crystal	symmetry	system	functional	remark	result
PtSeTe	#156	-	PBE+D3(BJ)	-	cell parameter a 3.921 angstrom; unit-cell edge length c 4.904 angstrom
SnGeSi6O16	#5	-	PBEsol	-	formation energy per atom -2.54 eV per atom
BiSb3Se2TeS3	-	atomically thin sheet	PW91	doubtful: it includes the strain energy of another functional's geometry	ΔE_mix vs. isostructural 2D BiSb3Se2Te4 and 2D BiSb3Se2S4 3.683 meV per atom
ordered Ge0.5Sn2.5N4	#216	-	PBEsol	-	cell parameter a 8.917 angstrom
InGaPAs	#156	neutral As vacancy (site 3 of 3), 36-atom host supercell	PBE	-	average outward displacement of the defect's nearest neighbors -0.214 angstrom; largest atomic shift in the host crystal 0.442 angstrom
AlAs	-	slab model of the (110) surface, ~14 Å thick, outermost As replaced by N	revPBE+D3	-	work function φ 4.58 eV
ZrSi2 (110)	#70	6.6 Å thick layer	PBE	-	D(E) averaged from about 0.2 eV below to about 0.2 eV above EF 0.596 states/eV per atom
ordered Cd0.5Zn0.5Te	#160	-	bond-order (force field)	-	V/N 30.7 Å³/atom